{"compound": "bare β-Ga2O3(010)", "system": "W atom (in F5W; bonded to 5 F, and to 2 O of the surface) of reacted WF6 (split into F5W (on Ga and O) and F (on Ga)), coverage 0.73 per nm²", "method": "r²SCAN ΔSCF on r²SCAN+rVV10 geometries", "remark": "not checked against measurements; the surface is metastable, as it has a lower form; other products may be lower; less sure for a transition metal in a compound", "initial-state contribution to the W 4f7/2 core-level shift relative to W bonded to 6 F in gas-phase WF6 [eV]": -0.92}
{"compound": "bare, unpassivated (-111) surface of the monoclinic polymorph of ZrO2", "system": "W atom (in F4W; bonded to 4 F, and to 2 O of the surface) of the adsorbed product of the step WF5* → WF4* + F* (earlier: WF6 dissociates at its bond to F), surface coverage 0.75 nm⁻²", "method": "r²SCAN ΔSCF on r²SCAN+rVV10 geometries", "remark": "not checked against measurements; the product may have lower forms; less sure for a transition metal in a compound", "initial-state contribution to the W 4f7/2 core-level shift relative to W bonded to 6 F in gas-phase WF6 [eV]": -2.58}